First-principles data

HgGa2CrCl8 [P-4] by r²SCAN+U → computed band gap 1.54 eV
Na2PtBe [P6_3/mmc] by r²SCAN+rVV10 → volume 23.1 Å³/atom
Ac2Pt2Bi [P4/mbm] by PBE → formation energy -1.04 eV/atom
Ba3FeN3 [P6_3/m] by r²SCAN+rVV10 → net magnetic moment 0.00 μB/atom
Rb4Au5 [C2/m] by r2SCAN → net magnetic moment 0.00 μB/atom
Cs2CrSnCl6 [C2/c] by r²SCAN+U+rVV10 → density 3.44 g/cm³, energy above competing phases 37 meV/atom
Mn4Ge [I4/m], double counting: fixed, kelvin: 600 by PBEsol+DMFT at 600 K with a fixed double counting → magnetic ions' share of the states at the poorer edge of the gap by DMFT, taken as 0 if there is no gap or a wide band sets it 0.0 %
Ba4OI6 [P63mc] by r²SCAN+rVV10 → net magnetic moment 0.00 μB/atom